Calculated properties

WC (tungsten carbide) (P6̄m2), vacancy-mediated Ga diffusion, C-site species + V_C pair, chemical-potential range cut off by elemental precipitation or spontaneous vacancies, stability against other compounds not imposed
functional: r2SCAN
remark: this method missed its lab check; diffusion in real samples may be far faster
activation energy of diffusion with equilibrium vacancies, W-rich: 5.28 eV
activation energy of diffusion with equilibrium vacancies, C-rich: 5.74 eV